OH-terminated α-cristobalite SiO₂(101) bearing 4.9 single Si–OH groups per square nanometer, B atom (in a molecule with no bond to the surface; bonded to 3 O) of intact adsorbed B(OMe)3, coverage 0.61 per nm² by r²SCAN+rVV10 => bond length B-O 1.37 Å, height above the adsorbate-free surface's top heavy atom 1.5 Å